DFT results

crystal  symmetry  system  method  remark  result
thermal ALD of Ru on Ru(0001) from Ru(PhEt)(chd), then HI, then H2  -  doses: 10 Pa for 2 s then 100 Pa for 10 s then 100 Pa for 10 s, with 5 s purges, PhEt: ethylbenzene, chd: 1,3-cyclohexadiene  a mean-field microkinetic model on optB88-vdW//rev-vdW-DF2 (worse than guessing on published processes)  this model missed its lab check; the model has no sink for the precursor's carbon, so any that stays limits growth; no growth of Ru, with solid C favoured; that may be false, as this functional puts deposition too far uphill; not yet steady  net Ru loading per cycle at T = 200 °C 0.027 atoms/nm²
cubic diamond (C)  -  substitutional Re impurity (Re_C), charge-state-specific ground-state geometry  r2SCAN  -  minimum principal component of the elastic dipole tensor for q = 0 (positive = expansive) 39.4 eV; median of the three elastic dipole tensor eigenvalues for the defect with charge 0 (positive when the crystal tends to expand) 39.4 eV; P1 in the 0 charge state (elastic dipole principal values ordered P1 ≥ P2 ≥ P3, positive for dilatation of the crystal) 46.0 eV
the reaction Pt(cyclo[CH2CH2CHCHCH2CHCHCH])* → Pt* + cyclo[CH2CH2CHCHCH2CHCHCH]* on Si-terminated PtSi(011) (axes b < a < c)  -  -  harmonic transition-state theory on RPBE//rev-vdW-DF2  the surface itself rearranges; a much lower path may exist; no saddle, and the path may rise further  base-10 logarithm of the per-site reverse rate constant in s⁻¹ at 300 °C and unit coverages 12.1
the gas-phase reaction Al(N(CH3)2)Cl2 → AlCl2 + N(CH3)2  -  -  a collision-limit estimate on PBE0-D3(BJ) with Lindemann falloff  not checked against measurements  log10 of the upper limit to the rate constant in s⁻¹ at 300 °C in 100 Pa of N2 -13.8
SiH2Cl2 adsorbed on fluorinated α-Al2O3(0001), with 15.3 bridging F per nm²  -  coverage 0.73 per nm², intact  HSE06-D3//r2SCAN+rVV10  not checked against measurements  adsorption energy, defined as E(adsorbate/surface) − E(surface) − E(free adsorbate) -0.38 eV
rutile TiO2 with 1 Ge for Ti in 8 formula units  -  (101) film clamped to the lattice of IrO2, space group P-1, the ideal rutile cell's axes  LDA  not checked against measurements  a 4.590 Å; lattice parameter b 4.440 Å; unit cell parameter c 2.922 Å; cell volume per formula unit 29.77 Å^3; maximum absolute deviation of the lattice angles α, β, γ from 90° 0.1 degrees
diamond-cubic Ge  Fd-3m  N on Ge's site next to Si on Ge's site, at the measured lattice, charge 0, Cs symmetry, local vibrational mode: the 4th highest of 5  r2SCAN  -  fractional contribution of the defect's silicon atom to the kinetic energy of the mode 0.71; mode KE fraction on one Ge at 2.50 Å from defect Si (higher of 2 values) 0.08; lesser of the fractional contributions to the mode kinetic energy from the 2 Ge neighbours 2.50 Å away from the Si of the defect 0.07; fractional contribution of the defect's nitrogen atom to the kinetic energy of the mode 0.07; kinetic energy distribution (KED) fraction for one germanium atom 2.00 Å from the defect's nitrogen 0.02; tilt of the defect Si atom's oscillation direction away from ⟨110⟩ 3 degrees
polar orthorhombic (Pca21) ZrO2 with Y on 6.25% of the cation sites and compensating vacancies on 1.56% of the O sites  -  (001) film at -2% biaxial strain, one quasi-random Zr30Y2O63 cell, single domain, axis 1 the long one and 3 along the polarization as counted from fluorite  r2SCAN  not checked against measurements; functionals disagree widely  d33,eff of a clamped film along the film normal -1.70 pm/V
(101) surface of α-cristobalite SiO2 with 4.9 F/nm²  -  ligand transfer F* + SOCl2 → Cl* + SOFCl, which hands Cl to a top Si atom (originally bonded to 3 O and 1 F), cell area 1.63 nm²  r2SCAN+rVV10  -  Bader atomic charge of the reacting silicon atom in the transition-state structure 3.31 e; Bader atomic charge of the reacting fluorine atom in the transition-state structure -0.76 e; Bader atomic charge of the reacting sulfur atom in the transition-state structure 1.94 e; Bader atomic charge of the reacting chlorine atom in the transition-state structure -0.70 e
the gas-phase reaction Ta(NEtMe)5 + HF → TaF(NEtMe)4 + HNEtMe  -  -  r2SCAN-D4//PBE0-D3(BJ)  not checked against measurements  ΔH_298K for the reaction -125.4 kJ/mol
4H-SiC  -  N at an interstitial site (N_i), 4H polytype, charge 0, spin 1/2, about Cs symmetry, nucleus: Si with 4 C at 1.87 to 1.89 Å, 3.09 Å from the atom with the most spin  r2SCAN on HSE06 geometries  -  Voronoi atomic spin population ρ 0.001 electrons
aqueous cleavage of the Ga-N bond of Ga(OH)2(H2O)-NHGa(OH)2(H2O) (a cluster model of GaN) by H2O2 (keeping its O-O bond)  -  extra explicit waters: 3, etchant: 1 M, path: new group binds to the metal first  PBE0-D3(BJ)/SMD//B3LYP-D4  this method missed its lab check; the metal has fewer neighbors than in many solids, so may react far more easily than its film; the metal may hold too few waters; ωB97M-V's barriers on metals are below measured ones; forms with a further bridge, which can be much lower, were left out  ΔG‡ at 25 °C (maximum rise in G from the reactants or any prior minimum) 77.5 kJ/mol; log10(k_Eyring/s⁻¹) per bond at 25 °C with 1 mol/L etchant -0.8
clean (001) surface of monoclinic HfO2  -  ordered monolayer of the phosphonic acid C4H11O3P (R-PO(OH)2 → RPO3H* + H*, R = butyl, H* on a surface anion)  r2SCAN+rVV10 on rev-vdW-DF2 geometries  this kind of calculation missed its lab check; at one density or more, includes a rearrangement of the surface; at one density or more, protons moved, so the layer isn't quite the equation's product  grafting density that minimizes the energy per molecule (candidates 2.53 and 3.79) 2.53 molecules/nm²
cubic HfN  Fm-3m  substitutional Mn on the N site (Mn_N)  PBEsol on r2SCAN geometries  not checked against measurements  E_sol(Mn) vs. bulk Mn and N2 7.60 eV
interstitial carbon at the asymmetric 35.4° Σ27 grain boundary (1 -4 1)/(-11 -4 5) in face-centred cubic rhodium  -  site 67 of 129, sorted from most to least stable with an ML potential, 1.09 solute atoms nm⁻²  r2SCAN  -  d_min(C-Rh) 1.96 Å; Bader partial charge on the C solute -0.60 e; Voronoi volume of the C solute 8.1 Å^3
bixbyite In2O3  -  substitutional Ag on the In site (Ag_In), indium site of point symmetry C2, charge-neutral, defect density 1e20 cm⁻³, 300 K, single-mode relaxation-time approximation  PBEsol (partly with r2SCAN force constants) + T-matrix and Boltzmann transport  the same calculation in r2SCAN missed its lab check; the change in the bonds probably reaches beyond the atoms calculated  phonon frequency at 50% cumulative lattice thermal conductivity 1.5 THz; phonon mean free path Λ corresponding to a normalized cumulative thermal conductivity of 50% 120 nm
a shorted capacitor of tetragonal (P4mm) PbTiO3 (001) between VN(001) electrodes  -  17 cation planes thick, ending in TiO2, rock-salt VN strained to fit the film, abrupt single-domain model, planes counted from the interface that the polarization points away from  r2SCAN+rVV10  not checked against measurements; the electrode is strained by up to 5.3%  mean Bader charge per cation in cation plane 1 2.27 e; mean Bader charge per cation in cation plane 2 1.44 e; mean Bader charge per cation in cation plane 3 2.30 e; mean Bader charge per cation in cation plane 4 1.43 e; mean Bader charge per cation in cation plane 5 2.30 e; mean Bader charge per cation in cation plane 6 1.43 e
amorphous InGaZnO4  -  Ga atom (bonded to 4 O; 3.58 Å from the defect) at interstitial H (charge +1; as a hydroxyl; nearest metals Zn at 2.5 Å, Zn at 2.5 Å, In at 2.6 Å, Zn at 2.7 Å and Ga at 3.1 Å)  HSE06 on r2SCAN geometries  such values missed their lab check; a learned potential made the glass; includes a lasting rearrangement of the glass  gallium-71 quadrupolar coupling C_Q 17.2 MHz
one Ne atom on free-standing graphene with a ten-atom hole (two fused rings) whose 8 rim atoms each carry one H  -  physisorbed  r2SCAN+rVV10  -  total spin magnetic moment 0.00 μ_B
gas-phase dissociation Au(PMe3) → Au + PMe3  -  -  r2SCAN-D4//ωB97X-D3(BJ)  not checked against measurements  D_0 1.74 eV
B2 NiAl  Pm-3m  Fe on Ni's site  r2SCAN  not checked against measurements  elastic dipole P, with Pij = P δij (positive for expansion of the host) 0.8 eV
Si  -  substitutional Ta impurity (Ta_Si), charge-neutral, 1 unpaired spin  HSE06 (partly with r2SCAN force constants) + T-matrix and Boltzmann transport  the same calculation in r2SCAN missed its lab check; leaves out scattering by the defect's spin or reorientation; rough, as it's largely extrapolated to long waves; rough, as its electronic state depends on the k-points  kL (300 K, defect conc. 1e21 cm⁻³) 15.3 W m⁻¹ K⁻¹
tetragonal (P42/nmc) Hf0.5Zr0.5O2 with Y on 12.5% of the cation sites and compensating vacancies on 3.12% of the O sites  -  clamped to the polar phase's (111) plane at +2% biaxial strain, in its own lowest orientation, one quasi-random Hf14Zr14Y4O62 cell  r2SCAN+rVV10  the tetragonal cell is distorted, and is tetragonal only on average  mean Bader charge on Y atoms 2.26 e; mean Bader charge on Hf atoms 2.72 e; mean Bader charge on Zr atoms 2.69 e; mean Bader charge on O atoms -1.37 e
reaction SiCH3* + H* → CH4* + Si* on Si-terminated C54-TiSi2(111)  -  -  optB88-vdW//rev-vdW-DF2  not checked against measurements; the surface itself rearranges  reaction energy at infinite separation of the adsorbed species 0.08 eV